1. GaN(0001) with 75 % Cl coverage relative to top-layer Ga, ligand transfer Cl* + H(Me2amd) → Me2amd* + HCl (Me2amd = N,N'-dimethylacetamidinate), which hands Me2amd to a top Ga atom (originally bonded to 3 N and 2 Cl), 1.05 nm² supercell: r²SCAN+rVV10 (remark: not checked against measurements; includes a rearrangement after desorption; the polar slab has an unscreened field) desorption energy of the gaseous product -0.29 eV
2. V_O near the Si4O5N2/Si(001) interface, 1.3 Å into the Si from interface 2, total charge +1, reaction: Si-H-Si → Si-Si + H on a nearby anion: r²SCAN + transition-state theory with a kT/h prefactor (remark: one path at one site in one model; the products have a lower arrangement; not checked against measurements) log10 of the zero-point-corrected reverse rate per second (at 125 °C) 5.7, log10 of the zero-point-corrected reverse rate per second (at 400 °C) 8.9
3. reaction Co(tmeda)(CH3)Cl* → Co(tmeda)Cl* + CH3* on Co(0001), tmeda: tetramethylethylenediamine: harmonic transition-state theory on rev-vdW-DF2 (remark: this method missed its lab check on barriers; a pose with a barely broken bond is lower; only an estimate, as no saddle converged) log10 of the backward rate constant in s⁻¹ (300 °C, per site at unit coverages) 2.3
4. the first transition state in the aqueous cleavage of the Si-O bond of Si(OH)3-OSi(CH3)3 (a cluster model of a silylated oxide or low-k film) by H3PO4, 3 further explicit waters, etchant at 1 mol/L, associative path; at this point: Si-O forms: ωB97M-V/SMD//B3LYP-D4 Si-O Wiberg bond order (bond to the leaving group) 0.73, intrinsic atomic orbital charge on the central Si 1.89 e, intrinsic atomic orbital charge on the leaving O -1.00 e, Si-O Wiberg bond order (forming bond) 0.24
5. individual Pb atom on an uncovered TaC(100) substrate: rev-vdW-DF2 (remark: the same calculation in r2SCAN+rVV10 missed its lab check on metal adatoms) adsorption energy from the free atom (negative if bound) -3.182 eV
6. bare Cu(111), C atom (bonded to 3 H and Si) of intact adsorbed SiMe(OMe)3, coverage 1.14 per nm²: r²SCAN+rVV10 bond length C-H 1.09 Å, bond length C-Si 1.84 Å, height above the adsorbate-free surface's top heavy atom 4.0 Å
7. amorphous Al2O3 with a surface OH density of 7.2 nm⁻², O atom (bonded to C and Si; accepting an H bond from N, accepting an H bond from O) of intact adsorbed (3-aminopropyl)triethoxysilane, θ = 0.45 nm⁻²: HSE06 ΔSCF on r²SCAN+rVV10 geometries (remark: not checked against measurements; one small patch, and a learned potential made the glass; the surface is metastable, as it has a lower form) core-level O 1s binding-energy shift (relative to O bonded to C and Si in gaseous APTES) 0.36 eV
8. CdTe (F-43m), interstitial Ag at the Te core of the 30° Shockley partial, Burgers vector 1/6⟨112⟩, line along ⟨110⟩, glide plane (111), lowest core structure found, one defect per 18.5 Å of line: HSE06 on r²SCAN geometries (remark: the same calculation in r2SCAN missed its lab check in Si; includes the potential of a charged line, which depends on the cell) binding energy to the dislocation (positive if they attract, Fermi level 0.82 eV above the valence band) 1.16 eV, binding energy to the dislocation (positive if they attract, Fermi level 1.46 eV above the valence band) 1.16 eV
9. fluorinated monoclinic HfO2(001), with 7.6 bridging F per nm², surface Hf atom (bonded to 5 O and 2 F, and to F of the adsorbate; 1.4 Å below the adsorbate-free surface's top heavy atom) beside intact adsorbed BF3, coverage 0.95 per nm²: PBEsol ΔSCF on r²SCAN+rVV10 geometries (remark: its lab check passed, but had no case like this; one of several forms of this termination; the surface is metastable, as it has a lower form; less sure for a transition metal in a compound) core-level Hf 4f7/2 binding-energy shift (relative to the substrate's own line) 0.68 eV
10. hexafluorobutadiene adsorbed on chlorinated rutile TiO2(110), with 2.6 terminal Cl and 2.6 bridging Cl per nm², associative (non-dissociative) adsorption at 0.87 nm⁻²: rev-vdW-DF2//r²SCAN+rVV10 (remark: not checked against measurements; depends on the slab's thickness) adsorption energy (negative if bound) -0.74 eV
11. reaction Ni(CH2CHCH2)(Cp)* → Ni(Cp)* + CH2CHCH2* on Ni/Si-terminated NiSi(111) precovered with 2.6 N(CH3)2 per nm², supercell area of 1.16 nm²: harmonic transition-state theory on rev-vdW-DF2 (remark: this method missed its lab check on clean surfaces' barriers; the barrier may be too high, as the path starts above the reactants' lowest state; the layer rearranges into a higher form than its reference, and a lower one may exist; any barrier to entering the layer is left out; may be too fast, as any rise to the separated fragments isn't counted) log10 of the reaction probability per collision from the gas (300 °C, if the layer doesn't block it) -2.3
12. β-Ga2O3(100) slab in vacuum (6 cation layers, bulk space group C2/m), 2×1 surface cell of 35 Å² with 1 Al on Ga sites in the second cation layer from the surface, unterminated, Miller indices referred to a 12.2 × 3.0 × 5.8 Å cell: r²SCAN on r²SCAN+rVV10 geometries (remark: not checked against measurements) solution energy (taking up corundum and giving off β-Ga2O3) 0.078 eV per Al, change on doping in the vacuum-level step (face near the dopants minus far face) 0.00 eV
13. wurtzite AlN, Ca_{Al}-B_{Al} complex, charge 0, Cs symmetry, local vibrational mode: the 2nd highest of 2: PBEsol at r²SCAN's lattice (remark: may lie within the host's longitudinal optical band) harmonic wavenumber 940 cm-1
14. clean Pt(111) single-crystal surface, ordered monolayer of the sulfonic acid C10H5F17O3S (R-SO3H → RSO3* + ½ H2, R = 1H,1H,2H,2H-perfluorodecyl), coverage 2.5 molecules nm⁻², 1 per surface cell: BEEF-vdW on rev-vdW-DF2 geometries (remark: this kind of calculation missed its lab check; such changes were mostly too negative) change in work function on coating -0.23 eV
15. Pca2_1 Hf0.5Zr0.5O2 (001) slab in vacuum (8 cation layers), P ∥ c, alt. Hf/Zr planes, 1×2 cell, 1 O²⁻ per 53 Å² relocated from (−) face to (+) face: r²SCAN on r²SCAN+rVV10 geometries (remark: not checked against measurements; rough, as the bare film leaves this phase) energy change from the bare film (per pair of charges put on the faces, negative if favorable) 3.153 eV
16. bare Pd(111), Cl atom (in Cl3Si; bonded to Si; one of 2 alike) of reacted Si2Cl6 (split into Cl3Si (on Pd), 2 × Cl (on Pd) and ClSi (on Pd)), coverage 0.95 per nm²: PBEsol ΔSCF on r²SCAN+rVV10 geometries (remark: its lab check passed, but had no case like this; other products may be lower) core-level Cl 2p3/2 binding energy (from the Fermi level, calibrated to one measured line) 198.29 eV
17. interstitial O near the SiO2/Si(111) interface, bonded to 2 Si (charge 0) or 2 Si (charge -2), 0.7 Å into Si from interface 2: hybrid DFT (HSE06) (remark: one site in one model; shallow levels aren't counted; the defect moves or rebonds away from this site) stable charge across the gap of Si 0.00 e
18. monoclinic Ga2O3, N_{O}-Fe_{Ga} complex, charge +1, spin 5/2, on the Ga site with 6 O at a mean 2.00 Å and the O site with 3 Ga at a mean 1.87 Å, about Cs symmetry, nucleus: O with 3 Ga at 1.87 to 2.09 Å and 1 Fe at 2.01 Å, 2.01 Å from the atom with the most spin: r²SCAN on HSE06 geometries quadrupole coupling eQVzz/h of ¹⁷O -2.51 MHz, net spin on the atom (in its Voronoi cell) 0.116 electrons
19. amorphous InZnO_x (In/Zn = 1/5), In atom (bonded to 6 O; 2.70 Å from the defect) at interstitial H (charge +1; as a hydroxyl; nearest metals Zn at 2.4 Å, Zn at 2.4 Å, Zn at 2.5 Å, In at 2.7 Å and Zn at 2.7 Å): DFT (r2SCAN) (remark: such values missed their lab check, which had only other elements; a learned potential made the glass) quadrupole coupling C_Q of ¹¹⁵In 199 MHz, field-gradient asymmetry η 0.41
20. clean Al(111) single-crystal surface, ordered monolayer of the amine C8H19N (R-NH2 → RNH2*, R = octyl), coverage 4.15 molecules nm⁻², 2 per surface cell: r²SCAN+rVV10 on rev-vdW-DF2 geometries (remark: not checked against measurements; a thicker slab binds a little more weakly) reaction energy per molecule (from the uncoated surface and the gas, negative if favourable) -1.26 eV
21. amorphous InGaO_x (In/Ga = 3/1), In atom (bonded to 6 O at 2.10 to 2.22 Å), undefected host, quenched structure no. 8: DFT (r2SCAN) (remark: such values missed their lab check, which had only other elements; a learned potential made the glass) quadrupole coupling C_Q of ¹¹⁵In 133 MHz, field-gradient asymmetry η 0.32
22. slab of hexagonal wurtzite ZnO(0001) in contact on both sides with the Mo-terminated surface of short-circuited MoN(0001) electrodes, 8 cation planes thick, NiAs-type MoN strained to fit the film, single domain, planes counted from the interface that the polarization points away from: r²SCAN+rVV10 (remark: not checked against measurements; an interface reacted) out-of-plane polar cation-anion offset in cation plane 7 0.55 Å, out-of-plane polar cation-anion offset in cation plane 8 0.54 Å
23. cubic GaAs, F_{As} defect, N↑ − N↓ equivalent to 1 μB at q = +1 and 0 μB at q = 0: HISS (remark: one charge is never the lowest (negative U); it has rearranged away from the named sites) mass-weighted displacement ΔQ between the charge states (+1/0) 10.58 amu^½ Å, largest displacement of an atom between the charge states (+1/0) 0.92 Å
24. 4H-SiC (P63mc, hexagonal), Si_{C}-Ga_{Si} complex, 4H crystal, complex on hexagonal (h) silicon and cubic (k) carbon sites, Q = 0, electron spin 1/2, roughly Cs geometry: PBEsol on HSE06 geometries (remark: a mean over unlike nuclei or directions) net spin on all the C atoms 0.42 electrons, net spin on all the Ga atoms 0.14 electrons, net spin on all the Si atoms 0.44 electrons
25. oxidation of SiH2(OH)-SiH3 (a cluster analogue of silicon) at its Si-Si linkage by H2O2 plus HCl in aqueous media, 3 extra explicit H2O, preassociated etchant at 1 mol/L, multistep oxidation: ωB97M-V/SMD//B3LYP-D4 (remark: this method missed its lab check) electronic energy of the product complex relative to the separated reactants -585.7 kJ/mol
26. cubic Sc2O3 (Ia-3, cubic), Zr_{Sc}-Al_{Sc} complex, most stable geometry for each charge state: hybrid DFT (HSE06) (remark: the supercell may bias an open shell's anisotropy; not checked against measurements) change in formation energy at a hydrostatic volume change of -1.5% (charge 0) -92 meV, change in formation energy at a hydrostatic volume change of +1.5% (charge 0) 87 meV, change in formation energy at -2% biaxial strain in the (001) plane in the most favourable orientation (charge 0) -145 meV, change in formation energy at +2% biaxial strain in the (001) plane in the most favourable orientation (charge 0) 121 meV, change in formation energy at -1% strain under uniaxial stress along [110] in the most favourable orientation (charge 0) -38 meV, change in formation energy at +1% strain under uniaxial stress along [110] in the most favourable orientation (charge 0) 13 meV
27. orthorhombic Si2CN4 (Aea2, orthorhombic), Ta_{C} defect: DFT (r2SCAN) (remark: the spin is unsure) unpaired electrons (charge +2) 1, unpaired electrons (charge +1) 0.0, unpaired electrons (charge 0) 1, unpaired electrons (charge -1) 0.0, unpaired electrons (charge -2) 1, unpaired electrons (charge -3) 0.0
28. Si(100)-(2×1) with the dangling bond of every dimer atom saturated by one Cl, C atom (in CH3; bonded to 3 H, and to Si of the surface) of reacted Hf(MeCp)2Me(OMe) (split into C13H17ClHfO (with Cl from the slab, with no bond to the surface) and CH3 (on Si)), θ = 0.42 nm⁻²: r²SCAN ΔSCF on r²SCAN+rVV10 geometries (remark: its lab check passed, but had no case like this; other products may be lower) core-level C 1s binding energy (from the vacuum level of the adsorbate-free surface, calibrated to one measured line) 288.97 eV
29. reaction WOCl4(g) + 3 SiH(CH3)3(g) → W(s) + 5/2 SiCl(CH3)3(g) + 1/2 SiCl3CH3(g) + CO(g) + 3 H2(g): CCSD(T) with measured sublimation enthalpies reaction enthalpy at 298 K -1.33 eV
30. hexagonal La2O3 (P-3m1), N on O's site next to Si on La's site, charge +2, on the O site with 4 La at 2.37 to 2.45 Å, atom: O with 1 N at 1.54 Å and 5 La at 2.62 to 2.94 Å, 1.5 Å from the defect: HSE06 ΔSCF on r²SCAN geometries (remark: such values missed their lab check) core-level O 1s binding-energy shift (relative to the same site in the perfect crystal) 2.38 eV, core-level O 1s binding-energy shift (relative to the mean over O's sites in the perfect crystal) 2.12 eV
31. rupture of the Hf–N bond of Hf(OH)3-NHHf(OH)3 (a molecular model of the oxidised surface of hafnium nitride) by the HF2⁻ anion in water, 3 extra explicit H2O, [etchant] = 1 M, incoming ligand coordinates to the metal first: ωB97M-V/SMD//B3LYP-D4 (remark: this method missed its lab check; includes the metal's uptake of water; the metal may hold too few waters; forms with a further bridge, which can be much lower, were left out) electronic energy of the first intermediate relative to the separated reactants (with the bond whole and a new group other than water on the metal) -306.5 kJ/mol, electronic energy of the second transition state relative to the separated reactants (Hf-F forms) -277.1 kJ/mol, electronic energy of the second intermediate relative to the separated reactants (with the bond whole and a new group other than water on the metal) -337.8 kJ/mol
32. amorphous In-Ga-Zn oxide (In:Ga:Zn = 1:3:6), Zn atom (bonded to 4 O; 3.46 Å from the defect) at an O vacancy (charge 0; the missing O was bonded to 1 Ga and 3 Zn; nearest metals Ga at 1.4 Å, Zn at 1.7 Å, Zn at 1.8 Å, Zn at 2.5 Å and Zn at 3.5 Å): DFT (r2SCAN) (remark: not checked against measurements; a learned potential made the glass; with the core hole its sign may differ) initial-state Zn 1s binding-energy shift (relative to its element's mean in the defect-free film) -0.21 eV, initial-state Zn 1s binding-energy shift (relative to the same atom without the defect) 0.02 eV